r2SCAN ΔSCF on r2SCAN+rVV10 geometries run on amorphous HfO2 with 6.7 OH per nm², C atom (bonded to O and 3 C) of intact adsorbed tBuOH, coverage 0.84 per nm² (remark: its lab check passed, but had no case like this; one small patch, and a learned potential made the glass) finished: binding energy Eb of the carbon 1s level with respect to the vacuum level of the surface without adsorbates (calibrated to one measured line) = 291.88 eV